Calculated properties

scandium aluminum carbide ScAl₃C₃ (No. 194) by HSEsol → calculated smallest direct gap 2.265 eV
Ta2WMoC4 (Amm2) by PBEsol → volume 10.8 Å³/atom